Simulation summary

When an O atom (of a hydroxyl; neighbours Zn at 1.92 Å (which has 5 O), In at 2.26 Å (5 O); H at 0.974 Å; 0.97 Å from the defect) at interstitial H (charge -1; as a hydroxyl; nearest metals Zn at 2.5 Å, In at 2.8 Å, In at 2.8 Å, Ga at 3.0 Å and Ga at 3.1 Å) in a-InGaZnO (In:Ga:Zn = 4:1:1) is calculated with HSE06 on r2SCAN geometries (remark: such values missed their lab check; a learned potential made the glass; it may ionize in a larger cell; metals trap two of the electrons, and in HSE06 such forms are almost never as stable as charge +1), the C_Q (e²qQ/h) of ¹⁷O is -6.05 MHz and the asymmetry parameter η of the electric field gradient tensor is 0.53.
We ran PBEsol ΔSCF on r2SCAN+rVV10 geometries on a surface Si atom (bonded to 4 O, and to N of the adsorbate; 1.5 Å below the adsorbate-free surface's top heavy atom) beside intact adsorbed benzotriazole on dehydrated amorphous SiO2 with strained, exposed Si sites and 1.4 free OH/nm² (surface coverage 0.69 nm⁻²) (remark: its lab check passed, but had no case like this; one small patch, and a learned potential made the glass; the surface is metastable, as it has a lower form) and found that its Si 2p3/2 core-level binding energy (CLBE, from the surface's pre-adsorption vacuum level, aligned to one measured peak) is 108.96 eV and its Si 2p3/2 chemical shift referenced to the substrate's own Si 2p3/2 line is 0.39 eV.
When the gas-phase reaction MoCl(NH2)4 → Mo(NH2)4 + Cl is calculated with a collision-limit estimate on ωB97M(2)//PBE0-D3(BJ) (remark: not checked against measurements), the maximum possible log10 k∞ at 200 °C, k∞ in s⁻¹ is -20.2, the maximum possible log10 k∞ at 300 °C, k∞ in s⁻¹ is -14.0 and the maximum possible log10 k∞ at 400 °C, k∞ in s⁻¹ is -9.6.
When the gas-phase dissociation HfEt(NMe2)2⁺ (rearranged) → Hf(NMe2)2 + C2H5⁺ is calculated with ωB97M-V//ωB97X-D3(BJ) (remark: not checked against measurements), the energy of dissociation at 0 K is 5.38 eV.
We ran ωB97X-D3(BJ) on gaseous Se(vinyl) (name: vinylselenium) and found that its charge on the Se atom from Hirshfeld population analysis (HPA) is -0.02 e, its Hirshfeld partial charge on the CH=CH2 group is 0.02 e, its integrated spin density on the Se atom (Hirshfeld partitioning) is 0.78 and its spin population on the CH=CH2 group (Hirshfeld) is 0.22.
When the reaction Ni(iPr-dad)2* → Ni(CH3CH(CH3)NCHCHNC(CH3)CH3)(iPr-dad)* + H* on Al/Ni-terminated NiAl(110) precovered with 12.2 Al per nm² (1.64 nm² cell, iPr-dad: 1,4-diisopropyl-1,4-diazabutadiene) is calculated with rev-vdW-DF2 (remark: this method missed its lab check on clean surfaces' barriers; it binds differently on the clean surface), the change in transition-state energy from the clean surface, with both energies relative to the gas is 0.04 eV.
When the gas-phase reaction Cu(hfac)2(SMe2) → Cu(hfac)2 + Me2S (hfac: hexafluoroacetylacetonato) is calculated with ωB97M-V//PBE0-D3(BJ) (remark: this method missed its lab check), the ΔH_diss(298 K) of the bond is 55.4 kJ/mol, the reaction free energy at 298 K and 1 bar is 11 kJ/mol, the reaction free energy at 500 K and 1 bar is -22 kJ/mol and the reaction free energy at 700 K and 1 bar is -54 kJ/mol.
We ran ωB97M-V without VV10//ωB97X-D3(BJ) on gaseous CrO2H(OiPr) (name: hydrido(isopropoxo)dioxochromium) and found that its electric dipole moment is 3.89 D.